Simulation summary

compound, symmetry, case, functional, remark, surface energy [J/m2], experiment
CaAgGe2, "P21/m, #11", "(010) slab, 6.4 Å thick film", vdW-DF2, doubtful: it includes the strain energy of another functional's geometry, 0.53, -
güggenite (MgCu2O3), -, "(010) slab, 9.3 Å thick film", r2SCAN, doubtful: it includes the strain energy of another functional's geometry, 1.53, -
hexagonal VSi2, -, "(11-20) slab, 5.3 Å thick film", r2SCAN, -, 2.31, -
MgFeF4, "C2/c, #15", "(001) slab, 7.1 Å thick film", r2SCAN+rVV10, doubtful: it includes the strain energy of another functional's geometry, 0.77, -
Tl2Pb2Se3, "C2/m, #12", "(110) slab, 8.2 Å thick film", GAM, doubtful: it includes the strain energy of another functional's geometry, 0.17, -
Mg2AgAlS4, "I-42m, #121", "(100) slab, 8.5 Å thick film", HSE06, -, 0.87, -
Pt6Pd5Ga, "Immm, #71", "(001) slab, 17.5 Å thick film", PET-OMat-S (machine-learned potential), -, 1.66, -
Hf2In5, "P4/mbm, #127", "(100) slab, 10.2 Å thick film", PBEsol, -, 1.31, -
Mn5Co, "P-62m, #189", "(10-10) slab, 7.4 Å thick film", PBEsol, doubtful, 3.25, -
FeCr2Se4, "C2/m, #12", "(010) slab, 3.6 Å thick film", PBEsol, -, 0.52, -
CdGeO3, "C2/c, #15", "(001) slab, 10.5 Å thick film", N12-SX, doubtful: it includes the strain energy of another functional's geometry, 0.79, -
Rb2Se5, "C2/m, #12", "(010) slab, 21.2 Å thick film", PET-OMat-S+D3(BJ) (machine-learned potential), -, 0.39, -
Sc3SeS2, "Immm, #71", "(001) slab, 22.2 Å thick film", r2SCAN, -, 1.29, -
Nb2WMo4, "Fmm2, #42", "(100) slab, 6.3 Å thick film", HISS, doubtful: it includes the strain energy of another functional's geometry, 3.75, -
Hf2Co2Zn, "Immm, #71", "(010) slab, 10.3 Å thick film", PBEsol, -, 2.31, -
CsLaSTe, "R3m, #160", "(11-20) slab, 8.9 Å thick film", PBEsol, -, 0.45, -
Y2C electride, R-3m, "(10-11) surface, 9.1 Å film", r2SCAN, -, 1.26, -
HfTaGe, "P4/nmm, #129", "(001) slab, 14.8 Å thick film", PBEsol, -, 2.32, -
Ta2WGe6, "C222, #21", "(001) slab, 6.7 Å thick film", SCAN+rVV10, doubtful: it includes the strain energy of another functional's geometry, 2.07, -
fcc Pt, -, "(311) slab, 7.1 Å thick film", LDA, doubtful: it includes the strain energy of another functional's geometry, 2.40, Pt (Fm-3m): mean surface energy = 2.28 J/m² (solid at melting point)
V4CrIr5, "P4/mmm, #123", "(101) slab, 10.7 Å thick film", HSE06, doubtful: it includes the strain energy of another functional's geometry, 2.81, -
CaY2Zn2, "P4/mbm, #127", "(101) slab, 11.8 Å thick film", r2SCAN, -, 1.00, -
MgZrPdCu, "F-43m, #216", "(110) slab, 6.8 Å thick film", r2SCAN, -, 1.46, -
pyroxene-type FeGeO3, -, "(001) slab, 7.5 Å thick film", PET-OMat-S (machine-learned potential), -, 1.09, -
In2Te, "C2/m, #12", "(110) slab, 8.2 Å thick film", mBEEF, doubtful: it includes the strain energy of another functional's geometry, 0.07, -
Fe2Co, I4/mmm, "(110) surface, 9.9 Å film", PBEsol, -, 2.77, -
Hf3Te, I-4, "(110) surface, 7.9 Å film", MS1, doubtful: it includes the strain energy of another functional's geometry, 1.20, -
MoFe2B4, Immm, "(001) surface, 18.8 Å film", PBEsol, -, 2.74, -
Ti3Ta2C4, "C2/m, #12", "(001) slab, 6.5 Å thick film", HSE06, doubtful: it includes the strain energy of another functional's geometry, 2.85, -
Pd6Ge2S, "P-62m, #189", "(10-10) slab, 6.0 Å thick film", r2SCAN, -, 1.43, -
In2GeS, "I-42d, #122", "(110) slab, 4.2 Å thick film", r2SCAN, -, 0.40, -
Sr2NiCu, P63/mmc, "(10-10) surface, 7.2 Å film", HSEsol, doubtful: it includes the strain energy of another functional's geometry, 0.79, -